Computed values

MACE-MPA-0 (machine-learned potential) gives Au3 In3 N2 Sb2 [P4mm, #99] (at 1 GPa) a volume of 20.8 A^3/atom.
PBE+D3(BJ) gives Mo2 Se8 Ta1 W1 [Cm, #8] (+2.25% uniaxial strain along [010]) a lattice parameter a of 25.81 Å, a unit-cell parameter b of 3.392 Å, a c of 5.725 Å, a volumetric mass density of 8.075 g/cc, a mean nearest-neighbour distance of 2.540 Å and a smallest first-neighbour distance of tantalum of 2.565 Å.